We ran PBE+D3(BJ) on hexagonal I2MoP2W (P-6m2) and found that its unit cell dimension a is 3.362 angstrom, its lattice parameter c is 12.22 angstrom, its calculated density is 8.268 g/cc, its ⟨dNN⟩ is 2.616 angstrom, its smallest first-neighbour distance of tungsten is 2.441 angstrom and its longest W bond length in the first coordination shell is 2.441 angstrom. When orthorhombic GeO8Si3 (Pmmm) (15 GPa) is calculated with PBEsol, the me* is 0.48 m_e. When Mo4SSe3Te4 (Pm) (-1.6% uniaxial strain along [010]) is calculated with HSE06@PBE, the theoretical Eg is 0.9 eV. When tetragonal CNTaV (P4/mmm) is calculated with PET-OMat-S (machine-learned potential) (remark: without LO-TO splitting), the highest-frequency Γ mode without LO–TO splitting is 606 cm⁻¹. We ran PBEsol on rhombohedral Al2B2O7Sr (R32) and found that its me* is 0.54 m_e. When tetragonal BaHf2O6Sr (P4/mmm) (uniaxially strained by +1% along [001]) is calculated with SCAN, the average volume per atom is 14 Å^3/atom. When Cd2STe (R3m) (+2% uniaxial strain along [1-100]) is calculated with PBEsol, the theoretical Eg is 0.0 eV. When ψ-Au3In2 (+2.4% isotropic strain within the (0001) plane) is calculated with PBE, the strain perpendicular to the (0001) plane is -1.563 %.